First-principles data

Task: estimate the DD-PBE0 on HSE06 geometries result for the Zn_Si-In_Si complex in diamond cubic Si (charge 0, spin 1/2, about Cs symmetry, nucleus: Si with 4 Si at 2.35 to 2.36 Å, 3.78 Å from the atom with the most spin, mean of 2 alike) (remark: the cell is far too small for this state).
Answer: ∫(ρ↑ − ρ↓) dV over the atom's Voronoi cell 0.012 electrons